compound, space group, system, theory, remark, result
Sc2SiBSe, P-6m2, (10-11) surface, r2SCAN meta-GGA, -, surface formation energy 1.24 J/m^2
ZrV(BO3)2, R-3, temperature: 300, Boltzmann equation in r2SCAN, without scattering by spins, "orientation-averaged phonon thermal conductivity at 300 K from r²SCAN Boltzmann transport calculations 11.33 W m-1 K-1; r2SCAN BTE phonon thermal conductivity κph in the direction of poorest heat conduction at 300 K 9.71 W m-1 K-1; κL,max/κL,min at 300 K (r2SCAN, BTE) 1.25"